compound; symmetry; system; theory; enthalpy of formation [eV atom⁻¹]
Gd₀.₂₅Lu₀.₇₅TaO₄; P2/c, No. 13; randomly mixed alloy; r2SCAN; -3.52
CuAl₀.₆₅In₀.₃₅Te₂; I4̄2d, No. 122; randomly mixed alloy; r2SCAN+rVV10; -0.37
ZnBa₂N₂; I4/mmm, No. 139; -; r2SCAN; -0.61
CuBaTe₂O₇; Ama2, No. 40; -; r2SCAN; -1.54